First-principles data

1. SrLaAg2Ga2 intermetallic (No. 164): r²SCAN bulk resistivity × MFP, c direction 15.13 10⁻¹⁶ Ω m²